First-principles data

Compound, Space group, System, Theory, Remark, Result
(100)-oriented AgAuPdCa surface, I4̄m2, thickness t = 8.3 Å, HISS, -, density of states within about 0.2 eV of the Fermi energy 0.356 states/eV per atom
V₂O₃ (divanadium trioxide), C2/m, "(100)-oriented surface, thickness t = 9.9 Å", r2SCAN, -, density of states within about 0.2 eV of the Fermi energy 0.488 states/eV per atom
ZnPt₂Ge₂, P3̄m1, -, HSE06, -, density of states within about 0.2 eV of the Fermi energy 0.297 states/eV per atom
(110)-oriented Ni₂Ta₃ surface, I4/mmm, thickness t = 4.5 Å, r²SCAN+rVV10, -, density of states within about 0.2 eV of the Fermi energy 1.161 states/eV per atom
Ta₂Ti, I4/mmm, -, r2SCAN, -, density of states within about 0.2 eV of the Fermi energy 1.780 states/eV per atom; Fermi velocity averaged over the Fermi surface 3.369 10⁵ m/s
SrPd2P4, -, "(100) film, about 10 Å thick (on the ordered crystal's own axes), with Sb for the outermost P", r2SCAN, doubtful, density of states within about 0.2 eV of the Fermi energy 0.159 states/eV per atom
ScZr2Au6, C2/m, "(010) surface, 15.3 Å film", HSE06, -, density of states within about 0.2 eV of the Fermi energy 0.332 states/eV per atom
VNb₃, Fm3̄m, -, HLE17, -, density of states within about 0.2 eV of the Fermi energy 1.784 states/eV per atom; Fermi velocity averaged over the Fermi surface 3.862 10⁵ m/s
ZrNbGa, P4/nmm, "(100) surface, 7.6 Å film", GAM, -, density of states within about 0.2 eV of the Fermi energy 0.960 states/eV per atom
Pt₂RuSc₃, -, "slab cut parallel to the (101̄0) plane, roughly 12 Å in thickness, corresponding to a {211} face of the cubic parent", rVV10, -, density of states within about 0.2 eV of the Fermi energy 0.531 states/eV per atom
(100)-oriented CuIr₂Nb surface, I4/mmm, thickness t = 3.9 Å, vdW-DF3-opt1, -, density of states within about 0.2 eV of the Fermi energy 1.006 states/eV per atom
(100)-oriented PtVNb₆ surface, I4/mmm, thickness t = 6.8 Å, PBEsol, -, density of states within about 0.2 eV of the Fermi energy 1.175 states/eV per atom
SnAuNiSb, P3m1, -, LDA, -, density of states within about 0.2 eV of the Fermi energy 0.443 states/eV per atom; Fermi velocity averaged over the Fermi surface 7.193 10⁵ m/s
(101̄0)-oriented BiCs₂F₆ surface, P3̄m1, thickness t = 5.6 Å, HSE06, "doubtful: the average over energy may be far from the value at the Fermi level itself, and can even change the other way", density of states within about 0.2 eV of the Fermi energy 0.524 states/eV per atom
(101̄0)-oriented Bi₂In₆Co surface, P6̄2m, thickness t = 20.7 Å, r²SCAN+rVV10, doubtful, density of states within about 0.2 eV of the Fermi energy 0.502 states/eV per atom
ZrAu2, I4/mmm, "(110) surface, 12.5 Å film", r2SCAN, -, density of states within about 0.2 eV of the Fermi energy 0.460 states/eV per atom